{"formula": "RuAl(110) (clean surface)", "case": "surface Al atom (bonded to 6 Ru and 4 Al, and to W of the adsorbate; 0.1 Å below the adsorbate-free surface's top heavy atom; one of 2 alike) beside reacted WCl6 (split into Cl4W (on Al and Ru) and 2 × Cl (on Al and Ru)), coverage 1.00 per nm²", "xc": "RPBE ΔSCF on r2SCAN+rVV10 geometries", "remark": "its lab check passed, but had no case like this; other products may be lower", "binding energy offset of the aluminum 2p3/2 photoemission peak from the substrate's own peak [eV]": 0.36}
{"formula": "gaseous BCl2I", "case": "name: dichloroiodoborane", "xc": "B2GP-PLYP-D3(BJ)//ωB97X-D3(BJ)", "vertical IE [eV]": 9.93, "adiabatic ionization potential [eV]": 9.70}
{"formula": "H at an interstitial site in amorphous In-Ga-Zn oxide (In:Ga:Zn = 1:1:4 at. ratio)", "case": "156-atom sample no. 3, Fermi level at the conduction band minimum, against ½H2", "xc": "r2SCAN meta-GGA", "remark": "a learned potential made the glass; not checked against measurements", "lowest defect formation energy over all sites, charge state +1 [eV]": -1.14, "defect formation energy at the lowest-energy site (q = -1, only the hydride counted for q = -1) [eV]": 0.85}
{"formula": "the gas-phase dissociation Si(SiH3) → Si + SiH3", "xc": "r2SCAN-D4//ωB97X-D3(BJ)", "remark": "not checked against measurements", "BDE at 0 K [eV]": 2.41}
{"formula": "Ru(0001), with a quarter layer of O in hcp hollows (2×2)", "xc": "RPBE on r2SCAN+rVV10 geometries", "work function Φ [eV]": 5.02}
{"formula": "Gd-substituted wurtzite AlN (33.3% cation-site substitution)", "case": "(0001) film at -1% biaxial strain, one quasi-random Al32Gd16N48 cell, uniform polarization reversal through the layered hexagonal structure", "xc": "r2SCAN+rVV10", "remark": "this method missed its lab check; real films switch at far lower fields", "intrinsic Ec from the steepest slope of the path (forward) [MV/cm]": 37.9, "backward intrinsic coercive field (maximum-slope estimate from the switching path) [MV/cm]": 37.5}
{"formula": "the aqueous oxidation of the Si-H bond of Si(GeH3)(OH)2-H (a cluster model of SiGe) by H2O2", "case": "3 further explicit waters, etchant at 1 mol/L, an alternative to the lowest path found, multistep oxidation", "xc": "r2SCAN-D4/SMD//B3LYP-D4", "remark": "this method missed its lab check", "effective activation Gibbs energy at 25 °C (maximum rise above the lowest preceding minimum, reactants included) [kJ mol⁻¹]": 62.8}
{"formula": "nonpolar Pbcn phase of HfO2 with 3.12% cation-site Al and 1.56% anion-site F substitution", "case": "stress-free, one quasi-random Hf31AlO63F cell", "xc": "r2SCAN+rVV10", "remark": "not checked against measurements", "shortest cell edge in the pseudocubic setting [Å]": 4.891, "middle pseudocubic lattice parameter [Å]": 5.189, "largest pseudocubic lattice parameter [Å]": 5.699}
{"formula": "individual Co atom on the (100) surface of Rh", "xc": "DFT (PBEsol)", "remark": "the same calculation in r2SCAN+rVV10 missed its lab check on metal adatoms", "adatom adsorption energy, E_ads = E(slab+atom) − E(slab) − E(atom) [eV]": -5.037}
{"formula": "a C dangling bond (backed by three Si, a C adatom over a second-layer C) with added H near the interface of SiO2 on the polar faces of 4H-SiC (model 2)", "case": "0.4 Å into the amorphous SiO2 from interface 1, the Si face, (0001), of 4H-SiC against SiO2", "xc": "HSE06 hybrid DFT", "remark": "one site in one model; a lower structure may be missing; this method missed its lab check", "binding energy of H relative to a free H atom (positive if bound), charge state 0 before and after binding [eV]": 4.68, "binding energy relative to an isolated H atom with the Fermi level at midgap of 4H-SiC (positive = bound) [eV]": 3.72, "energy released on binding a free H atom with the Fermi level at the bottom of the 4H-SiC conduction band [eV]": 4.68}
{"formula": "loss of one O atom from adsorbed WOF3 to the surface, forming WF3* and O*, on Si-terminated WSi2(112) in the tetragonal phase", "xc": "rev-vdW-DF2", "remark": "this method puts whole depositions too far uphill; the surface itself rearranges", "reaction energy for separately adsorbed reactants and products [eV]": 0.64}
{"formula": "gas-phase ion-pair formation e⁻ + TiCp(NH2) → TiCp⁺ + NH2⁻ + e⁻", "xc": "CCSD(T)//ωB97X-D3(BJ)", "remark": "not checked against measurements", "reaction threshold energy from thermochemistry at 0 K [eV]": 9.20}
{"formula": "the gas-phase reaction [ScMe3]2 → 2 ScMe3", "xc": "PBE0-D3(BJ)", "remark": "not checked against measurements", "dissociation enthalpy (T = 298 K) [kJ mol⁻¹]": 214.3, "reaction entropy at 298 K and 1 bar [J/(mol K)]": 217}
{"formula": "an O vacancy near the interface of amorphous Al2O3 on amorphous SiO2", "case": "1.2 Å into the amorphous Al2O3 from interface 1, total charge 0, reaction: the O vacancy + H2 → 2 H on its cations", "xc": "HSE06 hybrid DFT", "remark": "one path at one site in one model; not checked against measurements", "ΔEIS vs. neutral site + H2(g) [eV]": 1.28, "apparent activation energy relative to the separated neutral site and gas-phase H2 [eV]": 1.60, "EFS − E(site⁰) − E(H2, gas) [eV]": -1.08}
{"formula": "free-standing HfO2 slab (parent phase: polar orthorhombic Pca21, orientation: (011), cation layers: 16)", "case": "polar axis c, bare, faces named by its polarization as cut", "xc": "r2SCAN+rVV10", "remark": "not checked against measurements; the film left that phase as it relaxed, and what it became depends on the search; the phase may yet survive in DFT; a lower form may have been missed", "average bond length d_avg in cation layer 1 counted from the face on the positive side of the polarization [Å]": 2.104, "average bond length d_avg in cation layer 2 counted from the face on the positive side of the polarization [Å]": 2.128, "average bond length d_avg in cation layer 3 counted from the face on the positive side of the polarization [Å]": 2.108, "average bond length d_avg in cation layer 4 counted from the face on the positive side of the polarization [Å]": 2.118, "average bond length d_avg in cation layer 5 counted from the face on the positive side of the polarization [Å]": 2.113, "average bond length d_avg in cation layer 6 counted from the face on the positive side of the polarization [Å]": 2.116}
{"formula": "gaseous SnCl(NCMe)", "case": "name: (acetonitrile)chlorotin", "xc": "ωB97M-V//ωB97X-D3(BJ)", "remark": "not checked against measurements", "adiabatic ionization potential [eV]": 5.89}